Task: estimate the r2SCAN result for ScHf₄Ti₄N₁₁ (C2/m, no. 12).
Answer: theoretical density 7.88 g cm⁻³, E_hull (compound itself excluded from the hull) 54 meV atom⁻¹, cohesion energy 6.90 eV atom⁻¹ and electronic density of states at the Fermi level N(E_F) 0.24 per eV per atom

Q: What does r2SCAN+U+rVV10 give for CuPd(HCO3)(NO3)3 (P-1)?
A: The theoretical density is 3.16 g cm⁻³ and the E_hull (compound itself excluded from the hull) is 44 meV atom⁻¹.